Calculated properties

When the reaction N2* → 2 N* on Si-terminated NbSi2(10-12) is calculated with RPBE//rev-vdW-DF2, the ETS − EIS, with the adsorbed reactant as initial state is 1.04 eV and the energy of the activated complex relative to the reactant in the gas phase is 1.00 eV. When the reaction MoH2Cp2* → MoH2(Cp)* + (Cp)* on Mo(110) precovered with 1.7 (Cp) per nm² (slab area 1.75 × 10⁻¹⁴ cm² per cell) is calculated with rev-vdW-DF2 (remark: this method missed its lab check on clean surfaces' barriers; the barrier may be far too high, as the path may not begin at the reactant's lowest pose), the ETS − EIS, with the adsorbed reactant as initial state is 1.02 eV and the energy of the activated complex relative to the reactant in the gas phase is -3.13 eV. We ran r2SCAN+rVV10//rev-vdW-DF2 on CHNH* ⟶ CNH* + H* at the Si-terminated (011) facet of PtSi (lattice constants b < a < c) (remark: the same calculation in rev-vdW-DF2 missed its lab check) and found that its ETS − EIS, with the adsorbed reactant as initial state is 1.61 eV. When the reaction AlH3Cl* → AlH2Cl* + H* on Al-terminated RuAl(100) is calculated with r2SCAN+rVV10//rev-vdW-DF2 (remark: the same calculation in rev-vdW-DF2 missed its lab check), the ETS − EIS, with the adsorbed reactant as initial state is 1.12 eV. We ran rev-vdW-DF2 on the formation of Mo(NH)Cl* and HCl* from Mo(HCl)(NH)Cl* on the Mo/N-terminated (001) facet of β-phase Mo2N (remark: this method missed its lab check; only an estimate, as no saddle converged) and found that its ETS − EIS, with the adsorbed reactant as initial state is 0.00 eV. When the reaction CuCl* → Cu* + Cl* on Al-terminated θ-CuAl2(001) precovered with 6.8 CH3 per nm² (slab area 1.46 × 10⁻¹⁴ cm² per cell) is calculated with optB88-vdW//rev-vdW-DF2 (remark: the same calculation in rev-vdW-DF2 missed its lab check on clean surfaces' barriers; the surface itself rearranges; the layer rearranges into a higher form than its reference, and a lower one may exist; an adsorbed state may be short-lived; the saddle has no imaginary mode on a rigid slab), the ETS − EIS, with the adsorbed reactant as initial state is 0.51 eV. We ran r2SCAN+rVV10//rev-vdW-DF2 on the reaction CN* → C* + N* on Hf/N-terminated HfN(100) (remark: the same calculation in rev-vdW-DF2 missed its lab check; the program warned about an electronic state; a much lower path may exist) and found that its ETS − EIS, with the adsorbed reactant as initial state is 3.37 eV. When the fragmentation CH3OH(a) → CH3(a) + OH(a) on (10-11)-oriented ε-TaN with nitrogen termination is calculated with optB88-vdW//rev-vdW-DF2 (remark: the same calculation in rev-vdW-DF2 missed its lab check), the ETS − EIS, with the adsorbed reactant as initial state is 0.97 eV and the energy of the activated complex relative to the reactant in the gas phase is -0.57 eV. We ran RPBE//rev-vdW-DF2 on the reaction CF3C(O)2CHC(CF3)O* → CHC(CF3)O* + CF3C(O)O* on Cu(111) and found that its ETS − EIS, with the adsorbed reactant as initial state is 0.64 eV. We ran r2SCAN+rVV10//rev-vdW-DF2 on C2H4* → CH2CH* + H* on Ir(111) precovered with 3.9 C/nm² (slab area 1.03 × 10⁻¹⁴ cm² per cell) (remark: the same calculation in rev-vdW-DF2 missed its lab check on clean surfaces' barriers; the search may have missed a lower arrangement of the layer) and found that its ETS − EIS, with the adsorbed reactant as initial state is 0.38 eV and its coverage-induced shift of the transition-state energy from its clean-surface value, both relative to the gas phase is 0.43 eV. When the reaction Sc(C2H5)I2* → Sc(C2H4)I2* + H* on Al/Sc-terminated Al3Sc(111) is calculated with optB88-vdW//rev-vdW-DF2 (remark: the same calculation in rev-vdW-DF2 missed its lab check; the barrier may be too low, as DFT didn't follow the whole path), the ETS − EIS, with the adsorbed reactant as initial state is 0.80 eV. We ran rev-vdW-DF2 on the H-elimination step cyclo[CH2CH2CH2CH2CH]* → cyclo[CH2CH2CH2CHCH]* + H* on an Rh(111) slab (remark: this method missed its lab check; the saddle is mainly another motion than the bond's breaking) and found that its ETS − EIS, with the adsorbed reactant as initial state is 0.24 eV. When CH3CHCH* ⟶ CH2CHCH* + H* at the Si-terminated (011) facet of IrSi (lattice constants b < a < c) is calculated with RPBE//rev-vdW-DF2, the ETS − EIS, with the adsorbed reactant as initial state is 1.01 eV. When the fragmentation of adsorbed Ti(C2H4)Br3 into TiBr3 and C2H4 adspecies on Al-terminated Al3Ti(110) is calculated with optB88-vdW//rev-vdW-DF2 (remark: the same calculation in rev-vdW-DF2 missed its lab check), the ETS − EIS, with the adsorbed reactant as initial state is 0.50 eV. When SiI2N(CH3)2* → SiIN(CH3)2* + I* on the Si-terminated C54-TiSi2(111) surface is calculated with RPBE//rev-vdW-DF2, the ETS − EIS, with the adsorbed reactant as initial state is 0.31 eV. We ran optB88-vdW//rev-vdW-DF2 on CH3N(CH)CH* dissociation into CH3NCH* and CH* on the Al/Ir-terminated IrAl(110) surface (remark: the same calculation in rev-vdW-DF2 missed its lab check) and found that its ETS − EIS, with the adsorbed reactant as initial state is 1.50 eV. We ran rev-vdW-DF2 on the reaction Ru(cyclo[CCHCHCHCH])(Cp)* → Ru(Cp)* + cyclo[CCHCHCHCH]* on Ru/Si-terminated CsCl-type RuSi(110) (remark: this method missed its lab check; the saddle has no imaginary mode on a rigid slab; the barrier may be too low, as DFT didn't follow the whole path) and found that its ETS − EIS, with the adsorbed reactant as initial state is 1.12 eV. When C2H5* → CH3CH* + H* on Al/Ni-terminated NiAl(110) is calculated with r2SCAN+rVV10//rev-vdW-DF2 (remark: the same calculation in rev-vdW-DF2 missed its lab check), the ETS − EIS, with the adsorbed reactant as initial state is 0.67 eV. When CH3NCH2* → CH3NCH* + H* on Co/Si-terminated CoSi(100) is calculated with RPBE//rev-vdW-DF2, the ETS − EIS, with the adsorbed reactant as initial state is 0.56 eV and the energy of the activated complex relative to the reactant in the gas phase is -0.35 eV. We ran optB88-vdW//rev-vdW-DF2 on surface decomposition of MoO2Cl* to MoO2* + Cl* on the Si termination of tetragonal-phase MoSi2(112) (remark: the same calculation in rev-vdW-DF2 missed its lab check; the surface itself rearranges) and found that its ETS − EIS, with the adsorbed reactant as initial state is 0.36 eV. When the reaction AlH(acac)* → Al(acac)* + H* on Ru(0001) (acac: acetylacetonate) is calculated with rev-vdW-DF2 (remark: this method missed its lab check), the ETS − EIS, with the adsorbed reactant as initial state is 0.08 eV. We ran r2SCAN+rVV10//rev-vdW-DF2 on Ti(HBr)(NH2)Br3* dissociation into Ti(NH2)Br3* and HBr* on the N/Ti-terminated TiN(100) surface (remark: the same calculation in rev-vdW-DF2 missed its lab check; a bond is so stretched that an adsorbate may be little more than its pieces; freeing the products takes more than this barrier; only an estimate, as no saddle converged; a reactant or product has no intact minimum) and found that its ETS − EIS, with the adsorbed reactant as initial state is 0.08 eV. We ran optB88-vdW//rev-vdW-DF2 on the reaction Co(CO)2(NO)* → Co(CO)(NO)* + CO* on Co(0001) (remark: the same calculation in rev-vdW-DF2 missed its lab check) and found that its ETS − EIS, with the adsorbed reactant as initial state is 0.38 eV. We ran rev-vdW-DF2 on splitting of chemisorbed TaI3 into adsorbed TaI2 and an iodine adatom on Al-terminated Al3Ta(110) (remark: this method missed its lab check) and found that its ETS − EIS, with the adsorbed reactant as initial state is 0.40 eV. We ran optB88-vdW//rev-vdW-DF2 on the dissociation of WO((CH3)3CN)* into W((CH3)3CN)* and O* on the W(110) surface (remark: the same calculation in rev-vdW-DF2 missed its lab check; the saddle has no imaginary mode on a rigid slab; the barrier may be too low, as DFT didn't follow the whole path) and found that its ETS − EIS, with the adsorbed reactant as initial state is 1.08 eV. When the fragmentation of adsorbed CH3CCHC(CH3)O into CH3CCH and CH3CO adspecies on Si-terminated CoSi2(111) is calculated with optB88-vdW//rev-vdW-DF2 (remark: the same calculation in rev-vdW-DF2 missed its lab check), the ETS − EIS, with the adsorbed reactant as initial state is 0.65 eV. We ran r2SCAN+rVV10//rev-vdW-DF2 on the reaction SiH3I* → SiH2I* + H* on Si/Ti-terminated Ti5Si3(0001) (remark: the same calculation in rev-vdW-DF2 missed its lab check; run without spin, with rev-vdW-DF2's change with spin added; the program warned about an electronic state; an adsorbate has partly split; the barrier may be too low, as DFT didn't follow the whole path; it probably has a faster way to split) and found that its ETS − EIS, with the adsorbed reactant as initial state is 0.40 eV. We ran optB88-vdW//rev-vdW-DF2 on HCO* → CH* + O* on Ni/Si-terminated NiSi(111) (remark: the same calculation in rev-vdW-DF2 missed its lab check) and found that its ETS − EIS, with the adsorbed reactant as initial state is 0.54 eV. We ran r2SCAN+rVV10//rev-vdW-DF2 on splitting of chemisorbed SiI3 into adsorbed SiI2 and an iodine adatom on Si-terminated TaSi2(10-12) (remark: the same calculation in rev-vdW-DF2 missed its lab check) and found that its ETS − EIS, with the adsorbed reactant as initial state is 0.07 eV.